Computed values

Task: estimate the HISS result for nitrogen incorporated in place of oxygen in a low-density amorphous InGaZnO₄ network (mass density 5.24 g/cm³) (O site originally coordinated by two Zn (2.02, 2.04 Å) and two In (2.22, 2.23 Å), Fermi level at the CBM, relative to ½N₂ and ½O₂) (remark: a learned potential made the glass; not checked against measurements, and a related check on crystals missed; one site in one model; includes a lasting rearrangement of the glass).
Answer: formation energy (charge +1) 6.52 eV

Q: What does r2SCAN on r2SCAN+rVV10 geometries give for one N2 molecule in densified amorphous SiO2 (at one cell's bottleneck, in a ring of 9 Si and 9 O atoms, centred 2.12 Å from the nearest atom of the undisturbed glass, closest contact N to O 2.42 Å) (remark: not checked against measurements; the glass is a bond-switching model)?
A: The barrier to permeation (highest point of the easiest path through the glass, relative to the free gas) is 2.34 eV and the barrier to diffusion (highest point of the easiest path through the glass, relative to the lowest site) is 2.01 eV.

Q: What does RPBE//rev-vdW-DF2 give for the elementary step cyclo[CH(O)CH₂CH₂CHCHCH₂CH₂CH]* + O* -> cyclo[CCH₂CH₂CH(O)CHCH₂CH₂CH]* + OH* on the Ru(0001) surface (remark: not checked against measurements)?
A: The reaction energy (each species adsorbed separately) is 0.30 eV.

Q: What does r2SCAN + Landauer transport give for Ta at the Σ3 (111)[1-10] STGB in bcc Mo (substituted for Mo, areal solute concentration 5.82 atoms/nm²) (remark: this method missed its lab check on pure metals' clean boundaries; the solute hardly binds there; the solute's site lies off the boundary plane; the functionals differ widely on the added resistance; may not be converged)?
A: The specific resistance added to the clean boundary's is 0.057 fΩ m², the specific resistance is 0.844 fΩ m², the mean electron reflection probability is 50.6 % and the Landauer conductance per area is 0.5991 ×10¹⁵ S/m².

Task: estimate the r2SCAN+rVV10 result for a free-standing (010) film of 4 cation layers cut from polar orthorhombic (Pmn21) HfO2 (indexed on a 3.4 × 5.1 × 3.8 Å cell, bare) (remark: not checked against measurements; the k-mesh can miss a band edge).
Answer: electron affinity (from the bulk band edge, mean of both faces) 3.60 eV

Task: estimate the r2SCAN+rVV10 result for a C atom (in C2H5; bonded to 3 H and C) of reacted GaEt3 (split into C4H10Ga (on Si) and C2H5 (on Si)) on bare Si(100) in the p(2×2) buckled-dimer reconstruction (coverage 0.85 × 10¹⁴ cm⁻²) (remark: other products may be lower).
Answer: bond length C-H 1.09 Å, bond length C-C 1.53 Å and height above the adsorbate-free surface's top heavy atom 1.5 Å